{"formula": "hexagonal La2O3", "sg": "P-3m1", "case": "N-Si pair (N_O–Si_La), charge +3, spin 1/2, on the O site with 4 La at a mean 2.39 Å, about C1 symmetry, nucleus: La with 7 O at 2.30 to 2.86 Å, 3.63 Å from the atom with the most spin", "xc": "DD-PBE0 on HSE06 geometries", "remark": "the isotropic part lacks core polarization", "¹³⁹La isotropic hyperfine coupling constant [MHz]": 8.25, "anisotropic ¹³⁹La hyperfine coupling constant b (A∥ = a + 2b) [MHz]": 3.45}